Calculated properties

We ran LAK on r2SCAN geometries on a Ga atom (neighbours O at 1.84, 1.88, 1.95 and 1.97 Å; H at 1.80 Å; nearest metal Ga at 2.76 Å; 1.8 Å from the defect) at interstitial H (charge -1; as H on metal; nearest metals Ga at 1.8 Å, In at 2.0 Å, In at 2.1 Å, Ga at 3.0 Å and Ga at 3.6 Å) in amorphous In-Ga oxide (In:Ga = 1:2) (remark: such values missed their lab check; a learned potential made the glass; usually not the lowest form at this charge) and found that its quadrupole coupling C_Q of ⁷¹Ga is -18.2 MHz and its field-gradient asymmetry η is 0.41.

When an excess helium atom in a-TaN (in one cell, at the most stable site, with nearby atoms N 2.16, N 2.30, N 2.33, N 2.41, Ta 2.49, Ta 2.65, Ta 2.97, Ta 3.01, Ta 3.06, Ta 3.09 Å away) is calculated with r2SCAN meta-GGA (remark: a learned potential made the glass), the vibrational frequency of He in the fixed host (lowest of three modes) is 244 cm⁻¹, the vibrational frequency of He in the fixed host (middle of three modes) is 429 cm⁻¹ and the vibrational frequency of He in the fixed host (highest of three modes) is 617 cm⁻¹.

When CH3CH(CH3)OH(ads) → CH3CH(CH3)O(ads) + H(ads) on Ti5Si3(0001) with mixed Si/Ti termination is calculated with r2SCAN+rVV10//rev-vdW-DF2 (remark: the same calculation in rev-vdW-DF2 missed its lab check; run without spin, with rev-vdW-DF2's change with spin added; the program warned about an electronic state; the saddle is mainly another motion than the bond's breaking), the activation barrier from the adsorbed reactant is 0.09 eV and the energy of the transition state relative to the gas-phase reactant is -1.24 eV.

When Ni on Y's site in cubic Y2O3 in Ia-3 (charge -1, spin 1, on the Y site with 6 O at a mean 2.28 Å, about S6 symmetry) is calculated with DD-PBE0 on HSE06 geometries, the net spin on all the Ni atoms is 1.78 electrons, the net spin on all the O atoms is 0.21 electrons and the net spin on all the Y atoms is 0.01 electrons.

When an Al atom (bonded to 3 Cl, and to F of the surface) of intact adsorbed AlCl3 on fluorinated (-111) face of monoclinic-phase HfO2 carrying 18.3 fluorine atoms per square nanometer (0.76 nm⁻² coverage) is calculated with r2SCAN ΔSCF on r2SCAN+rVV10 geometries (remark: its lab check passed, but had no case like this; the surface is metastable, as it has a lower form; its calibration, in a metal, may not carry over; a bond of the surface opens), the core-level Al 2p3/2 binding energy (from the vacuum level of the adsorbate-free surface, calibrated to one measured line) is 82.16 eV.

We ran LAK on Cl-substituted N site in an a-HfO2 layer stack contacted by TiN(001) electrodes (electrode surface layer at interface 1, local coordination 5×Ti, areal concentration 8.6×10¹³ cm⁻²) (remark: one site in one model; only its sign was checked against measurements) and found that its shift of the electron barrier (positive if the effective work function rises) is -0.03 eV.

We ran RPBE on an isolated Ag adatom on Au(100) (remark: the same calculation in r2SCAN+rVV10 missed its lab check on barriers) and found that its hopping diffusion barrier in the easiest direction is 0.448 eV and its barrier for exchange with a surface atom is 0.305 eV.

When the reaction Ni(dmap)2* → Ni(dmap)* + dmap* on Ni/Si-terminated NiSi(111) precovered with 2.6 N(CH3)2 per nm² (1.54 nm² cell, dmap: 1-dimethylamino-2-propoxide) is calculated with harmonic transition-state theory on optB88-vdW//rev-vdW-DF2 (remark: the same calculation in rev-vdW-DF2 missed its lab check on clean surfaces' barriers; the layer rearranges into a higher form than its reference, and a lower one may exist; may be too fast, as any rise to the separated fragments isn't counted), the log10 of the forward rate constant in s⁻¹ (200 °C) is 11.1, the log10 of the forward rate constant in s⁻¹ (300 °C) is 11.3 and the log10 of the forward rate constant in s⁻¹ (400 °C) is 11.5.

We ran RPBE on an isolated Sb adatom on Hf(0001) (remark: not checked against measurements; the slab's magnetism may be an artefact) and found that its adsorption energy from the free atom (negative if bound) is -3.858 eV.

We ran HSE06 hybrid DFT on Ir on Sr's site in Aurivillius-phase SrBi2Ta2O9 in Cmc21 and found that its distance from the Ir atom to its nearest neighbour, O (charge +3) is 1.90 Å, its displacement of the Ir atom from the lattice site (charge +3) is 1.06 Å, its distance from the Ir atom to its nearest neighbour, O (charge +2) is 1.93 Å, its displacement of the Ir atom from the lattice site (charge +2) is 0.82 Å, its distance from the Ir atom to its nearest neighbour, O (charge +1) is 1.93 Å and its displacement of the Ir atom from the lattice site (charge +1) is 1.11 Å.

When an O vacancy (charge 0; 7.6 Å into the amorphous SiO2 from the interface; nearest its centre are Si at 1.4 Å, Si at 1.4 Å and O at 2.3 Å) in a stack of amorphous SiO2 on monolayer MoS2 is calculated with PBEsol on HSE06+D3(BJ) geometries (remark: atoms' shifts narrowly missed their lab check; one small model of the interface), the initial-state Si 2p binding-energy shift caused by the defect (one atom 3.9 Å from the defect's centre) is -0.04 eV and the initial-state Si 2p binding-energy shift caused by the defect (one atom 4.0 Å from the defect's centre) is -0.03 eV.

We ran G0W0 from r2SCAN + r2SCAN relaxation energies on the point defect Ti_Ga in luzonite-type Ga3AlAs4 (atomically ordered alloy) (remark: less sure for a partly filled d or f shell; not converged with the cell's size; not checked against measurements) and found that its transition level above valence band (+1/0) is 0.87 eV.

We ran rev-vdW-DF2 on an ordered monolayer of the carboxylic acid C12H25NO2 (R-COOH → RCOO* + ½ H2, R = 11-aminoundecyl) on adsorbate-free NiAl(110) (4.33 molecules/nm², 1 per cell) (remark: this kind of calculation missed its lab check; such tilts were far too large) and found that its tilt of the tails from the surface normal is 41 degrees.

When the aqueous cleavage of the In-O bond of InCl2(H2O)-OIn(OH)2(H2O) (a cluster model of In2O3) by HF2⁻ (3 further explicit waters, etchant at 1 mol/L, an alternative to the lowest path found, a path on which the metal first binds the new group) is calculated with PBE0-D3(BJ)/SMD//B3LYP-D4 (remark: this method missed its lab check; the metal has fewer neighbors than in many solids, so may react far more easily than its film; the metal may hold too few waters; ωB97M-V's barriers on metals are below measured ones; forms with a further bridge, which can be much lower, were left out), the Gibbs energy barrier at 25 °C (largest rise from the reactants or any minimum reached first) is 41.1 kJ/mol.

We ran HSE06-D3(BJ)//r2SCAN+rVV10 on the reaction O-H* + InMe2(OiPr) → O-InMe(OiPr)* + CH4 (first ligand exchange) on hydroxylated cubic bixbyite In2O3(111) with 3.4 bridging OH groups per nm² (slab model with a 1.78 nm² lateral cell) (remark: r2SCAN+rVV10 missed its lab check on barriers) and found that its activation barrier (from the adsorbed state) is 1.61 eV, its transition-state energy (relative to the separated reactants) is -1.20 eV and its reverse barrier (from the adsorbed products) is 1.41 eV.

When the C_O–Ga_Al center in alpha-Al2O3 in R-3c, #167 (charge -1, spin 1/2, about C1 symmetry, nucleus: C with 1 Ga at 1.86 Å and 3 Al at 1.89 to 1.98 Å, part of the defect and with the most spin) is calculated with DD-PBE0 on HSE06 geometries, the isotropic ¹³C hyperfine coupling a is 39.6 MHz, the axial ¹³C hyperfine coupling b (A∥ = a + 2b) is 65.9 MHz and the net spin on the atom (in its Voronoi cell) is 0.741 electrons.